Simulation summary

Calculations on orthorhombic Y3Ni2Cu9 (Immm) with r2SCAN yield a majority-minus-minority spin polarisation of the current of 0.00 %, a minimum plasma energy ħω_p over all directions of 2.90 eV, a plasma frequency maximized over polarization directions of 4.73 eV, a ρ0λ of 16.3 10⁻¹⁶ Ω m², a (ρλ)_min (best transport axis) of 11.4 10⁻¹⁶ Ω m² and a ρ × λ (worst-case axis) of 23.1 10⁻¹⁶ Ω m². Calculations on cubic NaBaScMoO6 (F-43m) with r2SCAN yield a G of 83 GPa and an E-modulus of 210 GPa. Calculations on trigonal ZnRhTe (P-3m1) with r2SCAN+D4 yield a volume of 19.0 Å³/atom. With r2SCAN+rVV10, we obtain for orthorhombic Cd14GeTe16 (Pmm2) a ΔEf of -0.45 eV/atom. Calculations on monoclinic SrCaN (1 0 0) (C2/m) with r2SCAN+rVV10 yield a surface energy of 0.50 J m-2. Calculations on tetragonal Sc4Ti2Cu8Be12Zn3 (1 1 0) (I4/mmm) with r2SCAN yield a surface energy of 2.01 J m-2. With HSE06, we obtain for rhombohedral ZnGe8N10 (R-3) a calculated lowest direct bandgap of 3.05 eV. Calculations on monoclinic V17S32 (C2/m) with r2SCAN yield a density ρ of 3.54 g/cc, an energy relative to the most stable decomposition products of 27 meV per atom, a cohesive energy of 4.61 eV/atom and a DOS(EF) of 0.31 per eV per atom. Calculations on orthorhombic Rb3Al3TiO8 (Pnma) with r2SCAN+rVV10 yield a self-trapping energy EST for electrons of 1.04 eV, a separation between the self-trapped electron level and the bottom of the conduction band of 2.31 eV and a depth of the small electron polaron state localised on titanium of 2.31 eV. With r2SCAN+U, we obtain for Mg15TiV4O20 (P-1) a G of 125 GPa and an E-modulus of 301 GPa. Calculations on monoclinic Rb2Zn2ThSeS4 (C2/m) with r2SCAN yield a ΔEf of -1.49 eV/atom. With r2SCAN, we obtain for orthorhombic MgSi2O5 (Pbam) a bulk modulus B of 115 GPa. Calculations on tetragonal BaLaCuTiO6 (P4/mmm) with r2SCANh yield a calculated energy gap of 0.83 eV. Calculations on orthorhombic Pt3AsTe2 (Cmcm) with r2SCAN yield a magnetic moment of 0.00 μ_B/atom. With the study of doping limits (r2SCAN, against HSE06's band edges), we obtain for orthorhombic ZnIn2SnN4 (Pmn2_1) a p-type doping limit above the VBM of 1.35 eV and an n-type doping limit below the conduction band minimum of -1.03 eV. With r2SCAN, we obtain for Co18Ni14IrCu8Au2 (R-3m) (remark: the magnetic order is undecided) a magnetic moment of 0.99 μ_B/atom. Calculations on a hydrogen interstitial (H_i) in rhombohedral Sb2TeSe2 (R3m) with the study of a defect (r2SCAN+rVV10, against HSE06's band edges) yield an E_form (mid-gap Fermi level, growth conditions favoring the defect) of 1.34 eV. With r2SCAN, we obtain for orthorhombic La3CBi (1 0 3) (Pnma) a surface energy of 0.76 J m-2. Calculations on the (120) surface of Cs2WO4 (Fmm2) with r2SCAN+rVV10 (remark: perhaps lowered by a distortion) yield a surface energy of 0.27 J m-2. With r2SCAN, we obtain for tetragonal BaBr2F8 (1 1 2) (I-4) (a different cut) (remark: may be polar) a surface energy of 0.35 J m-2. With r2SCAN+U, we obtain for triclinic Mg4CoV3P16O48 (P1) a G of 44 GPa and an E-modulus of 109 GPa. With HSE06, we obtain for orthorhombic Zn2GaO2(BO3) (Pbam) a calculated lowest direct bandgap of 4.50 eV, a density ρ of 5.61 g/cc and an energy relative to the most stable decomposition products of 53 meV per atom. Calculations on orthorhombic Lu2TiO5 (Cmcm) with r2SCAN+rVV10 yield a density ρ of 7.16 g/cc, an energy relative to the most stable decomposition products of 87 meV per atom and a cohesive energy of 7.18 eV/atom. Calculations on rhombohedral Tl2Hf5N4 (R-3m) with r2SCAN yield a volume of 14.9 Å³/atom. Calculations on Zn2ScTi2TaO10 (Pbcm) with r2SCANh yield a calculated energy gap of 3.82 eV. With r2SCAN, we obtain for monoclinic Li3Ta8Ir8Al3Sn5 (Cm) a magnetic moment of 0.00 μ_B/atom. Calculations on rhombohedral CsNi3Ge2Si2 (R-3m) with PBEsol yield a bulk modulus B of 27 GPa. With r2SCAN, we obtain for triclinic Na6MgCd8Al8P16 (1 -4 0) (P1) a surface energy of 0.60 J m-2. With r2SCAN, we obtain for orthorhombic TiW2B4 (Pmma) a volume of 9.5 Å³/atom. Calculations on hexagonal Co3N (P6_322) with r2SCAN yield a density ρ of 8.19 g/cc, an energy relative to the most stable decomposition products of 174 meV per atom, a cohesive energy of 4.57 eV/atom and a DOS(EF) of 0.43 per eV per atom. Experimentally, Co3N (hexagonal close-packed) has a density of 7.92 g/cm³. With HSE06, we obtain for triclinic La4Mg3W3O18 (P-1) a volume of 13.0 Å³/atom. Calculations on hexagonal TlTa8W6Si14N35 (P-6) with r2SCAN yield a G of 53 GPa and an E-modulus of 134 GPa.